Simulation summary

Q: What does HSE give for the (010) surface of ScBi3O6 [P21/c] (9.2 Å film)?
A: The surface energy is 0.4 J/m2.

Q: What does r²SCAN give for the Pt_{Ge}^0 defect (next to 2 Pt and 4 W) in orthorhombic WPt2Ge3 [Pmc21, no. 26] (24-atom cell)?
A: The density of states within about 0.4 eV of the Fermi level is 0.355 states/eV per atom.

Task: estimate the GGA-PBEsol result for monoclinic In8Si3GeO4 [C2, no. 5].
Answer: energy of mixing from In2GeO and In2SiO in the I-42d structure 0.447 meV/atom

Task: estimate the r²SCAN result for the (11-20) face of hexagonal CeGa2 [P6/mmm, no. 191] (4.2 Å film).
Answer: work function 3.7 eV

Task: estimate the r²SCAN result for the (001) face of tetragonal gallium monophosphide [P42/mnm, no. 136] (3.8 Å film).
Answer: ionization potential 6.1 eV
As measured, GaP (F-43m) has an ionisation energy of 6.01 eV.

Q: What does TM give for the (001) face of tetragonal Pb4CdS5 [I4/m, no. 87] (11.7 Å film) (remark: doubtful: it includes the strain energy of another functional's geometry)?
A: The surface energy is 0.3 J/m2.

Task: estimate the HSE12s result for the (100) surface of ScZr2Au6 [C2/m] (4.3 Å film).
Answer: density of states within about 0.2 eV of the Fermi level 0.580 states/eV per atom

Task: estimate the HSE result for the In_{Ga} defect (site 1 of 2) in tetragonal Ga4Al2P3As3 [P-4m2, no. 115] (1 in 16).
Answer: calculated widest gap near the Fermi level 1.876 eV and calculated gap between filled and empty levels 1.876 eV